Calculated properties

Within PET-OMAD-S (machine-learned potential), cubic LaAlO3 in Pm-3m (+3% uniaxial strain along [111], other dimensions held) is found to have an energy relative to the unstrained structure of 10.56 meV per atom and a uniaxial stress σ (positive in tension) of 9.935 GPa.

Within rev-vdW-DF2, HfPtS4 in P2/m (+1.2% biaxial strain in the (100) plane) is found to have an atomic volume of 21 Å³ per atom.